Computed values

r2SCAN predicts that the Ta3Re3N(100) surface [Fd-3m] has a surface energy of 3.04 J/m². r2SCAN+rVV10 predicts that the CoZn3(11-20) surface [P6_3/mmc] has a work function of 4.44 eV.